5 Ag atoms clustered on an α-cristobalite SiO2(101) surface having 4.9 single surface hydroxyls (one OH per Si) per nm², lowest flat-lying form; r2SCAN+rVV10 (remark: the flat form isn't level); shortest Ag-Ag distance in the cluster: 2.66 Å; minimum distance to surface H atoms: 2.33 Å; total Bader charge of the cluster: 0.15 e; net spin magnetization of the cluster by Hirshfeld partitioning: 0.8 μ_B; E_adh (vs. isolated cluster at its as-adsorbed geometry, positive if bound): 1.41 eV
the gas-phase reaction AlH2(EtCp) → AlH + cyclo[C(CH2CH3)CHCH2CHCH]; ωB97M(2)//PBE0-D3(BJ) (remark: the same calculation in ωB97M-V missed its lab check on main-group barriers; a bond opens before this saddle, over an unknown barrier); one-step enthalpy of activation, 298 K: 202.7 kJ mol⁻¹
non-crystalline In–Ga–Zn oxide with [In]:[Ga]:[Zn] = 2:2:1, O atom (bonded to 2 In and 2 Ga; to 2 In and 1 Ga without the defect; 2.44 Å from the defect) at interstitial H (charge -1; as H on metal; nearest metals Ga at 1.8 Å, In at 2.0 Å, In at 2.7 Å, In at 3.0 Å and Ga at 3.0 Å); LAK on r2SCAN geometries (remark: such values missed their lab check; a learned potential made the glass; usually not the lowest form at this charge); ¹⁷O QCC (C_Q): 2.63 MHz
non-crystalline In–Ga–Zn oxide with [In]:[Ga]:[Zn] = 1:3:2, Ga atom (bonded to 4 O; 3.98 Å from the defect) at interstitial H (charge -1; as H on metal; nearest metals Zn at 1.7 Å, Zn at 1.7 Å, Ga at 2.8 Å, Ga at 3.0 Å and Ga at 3.4 Å); LAK on r2SCAN geometries (remark: such values missed their lab check; a learned potential made the glass; usually not the lowest form at this charge); ⁷¹Ga C_Q: 17.9 MHz
WOI2 adsorbed on Si-terminated tetragonal WSi2(112); r2SCAN+rVV10//rev-vdW-DF2 (remark: the same calculation in rev-vdW-DF2 missed its lab check on binding energies; the surface itself rearranges; some starts fell apart, so it may be short-lived); Gibbs adsorption energy within the harmonic approximation at 200 °C and 10 Pa: -3.30 eV; Gibbs adsorption energy within the harmonic approximation at 300 °C and 10 Pa: -2.98 eV; Gibbs adsorption energy within the harmonic approximation at 400 °C and 10 Pa: -2.67 eV
the gas-phase reaction TaI2 → TaI + I; CCSD(T)//PBE0-D3(BJ) (remark: a ground state's spin is unsure; spin-orbit coupling is treated only roughly); BDE at 298 K: 386.4 kJ mol⁻¹
solid Y(C5HMe4)3 (C5HMe4 has SMILES Cc1c(C)c(C)[cH-]c1C), molecular crystal, space group R-3, 2 formula units per primitive cell; rev-vdW-DF2 (remark: this method missed its lab check on differences between like compounds); change in zero-point vibrational energy (ZPVE) upon sublimation: -3.5 kJ mol⁻¹
δ-Ni2Si(100) slab (cell axes b < a < c) with Ni termination and a SiH adsorbate layer, 1.05 nm² cell; RPBE//rev-vdW-DF2 (remark: not checked against measurements); average formation energy per adsorbed species at 1.0 per square nanometre, relative to SiH4 and H2 in the gas phase: -0.64 eV; average formation energy per adsorbed species at 7.6 per square nanometre, relative to SiH4 and H2 in the gas phase: -0.65 eV; average formation energy per adsorbed species at 9.6 per square nanometre, relative to SiH4 and H2 in the gas phase: -0.55 eV; average formation energy per adsorbed species at 11.5 per square nanometre, relative to SiH4 and H2 in the gas phase: -0.45 eV
Ru on W's site in amorphous W50Si20N30, mean over sites; r²SCAN (remark: not checked against measurements; a learned potential made the glass); substitutional formation energy referenced to bulk Ru and bulk W: 0.28 eV
Zn/Mo co-doped rocksalt AlN with 12.5% Zn and 4.17% Mo on the cation sites, stress-free, one quasi-random Al40Zn6Mo2N48 cell; r2SCAN+rVV10; average effective coordination number of Al: 5.9; average bond distance of Al to its bonded neighbors: 2.027 Å; average effective coordination number of Zn: 5.8; average bond distance of Zn to its bonded neighbors: 2.126 Å; average effective coordination number of Mo: 5.3; average bond distance of Mo to its bonded neighbors: 1.987 Å
C in place of one Ni atom in the top plane of the ferromagnetic Ni(100) surface, C relaxes off the site; r2SCAN+rVV10 on rescaled rev-vdW-DF2 geometries (remark: the same calculation in rev-vdW-DF2 missed its lab check on pure metals); substitutional formation energy (C from CH4(g) − 2 H2(g), Ni to ferromagnetic solid Ni): 1.93 eV; energy of segregation from the corresponding site 5.2 Å deep to this site (negative if favorable): -1.63 eV
HfO2(-111) (monoclinic, hydroxylated, 2.3 terminal OH nm⁻² + 2.3 bridging OH nm⁻²), C atom (in C6H17HfN2; bonded to 3 H and C; one of 2 alike) of the adsorbed product of the step O-Hf(NEtMe)3* → O-HfH(NEtMe)2* + MeN=CHMe (earlier: Hf(NEtMe)4 binds at O-H and loses NEtMe as HNEtMe), coverage 0.76 per nm²; PBEsol ΔSCF on r2SCAN+rVV10 geometries (remark: its lab check passed, but had no case like this; the product may have lower forms); BE(C 1s) relative to E_vac of the surface prior to adsorption (single-line experimental calibration): 289.97 eV
free pair of neutral beryllium and magnesium atoms, lowest electronic state found, relative to the separate atoms; scalar-relativistic CCSD(T) (remark: not checked against measurements); two-body interaction energy at 0.6 Å separation: 102.3 eV; two-body interaction energy at 0.7 Å separation: 63.04 eV; two-body interaction energy at 1.5 Å separation: 6.347 eV; two-body interaction energy at 1.6 Å separation: 4.915 eV; two-body interaction energy at 1.8 Å separation: 2.993 eV; two-body interaction energy at 2 Å separation: 1.620 eV
decomposition of adsorbed Rh(C2H4)F5 to adsorbed RhF5 and adsorbed C2H4 on the Rh(111) surface; RPBE//rev-vdW-DF2; reaction barrier measured from the adsorbed reactant: 1.57 eV
Ru (0001), bare, reaction Mo(PhEt)2 → C16H19Mo* + H* (by C-H scission; Mo(PhEt)2 = bis(ethylbenzene)molybdenum), 1.01 nm² cell; optB88-vdW//r2SCAN+rVV10 (remark: r2SCAN+rVV10 missed its lab check on barriers; crowded by its periodic images; the adsorbed molecule has a nearly broken bond); activation barrier from the adsorbed state: 0.20 eV
a-In-Zn-O (cation ratio In:Zn = 1:3), Zn atom (bonded to 4 O at 1.95 to 2.04 Å) (the lower in coupling of 2 such), defect-free, quenched sample 1; LAK on r2SCAN geometries (remark: such values missed their lab check; a learned potential made the glass); ⁶⁷Zn quadrupole coupling constant (C_Q): -17.0 MHz